compound & symmetry & method & remark & energy of mixing from BaPbOsO6 and BaSnOsO6 in the P312 structure [meV/atom] \\
\hline
monoclinic Ba$_{2}$SnPbOs$_{2}$O$_{12}$ & C2, No. 5 & LDA & doubtful: it includes the strain energy of another functional's geometry & 4.575 \\